compound  space group  system  theory  remark  result
CaMg28PdCr2O32  No. 42  -  HSE06  the magnetic order is undecided  maximum local magnetic moment 2.96 Bohr magnetons; net magnetization 0.11 T; magnetic energy difference ΔE = E_other − EFM (lowest-energy other order) -1 meV per magnetic atom
kagome-staircase nickel orthovanadate  -  (130)-oriented surface  r2SCAN  -  γ_surf 1.14 J/m²
V6PdGa  Pm-3  (210) surface  r2SCAN  -  WF 4.09 eV
V2MoRe  Fm-3m  (211) surface  r2SCAN  -  γ_surf 3.48 J/m²
HfTiAl  No. 194  (11-20)-oriented surface  r2SCAN  -  r2SCAN molecular adsorption energy of H2O -0.89 eV
Y2MnAl3  No. 166  -  r2SCAN  -  magnetization M 0.59 Bohr magnetons per atom
FeIn8(PF6)7F6  P1  (110) surface  r2SCAN  -  γ_surf 0.08 J/m²
Nb5Si3 (pentaniobium trisilicide)  No. 140  isolated Fe impurity  r2SCAN  -  solution energy of Fe relative to its pure element 0.24 eV; E_sol(Fe) at the solubility limit 0.44 eV; volume change per Fe solute atom -5.8 Å³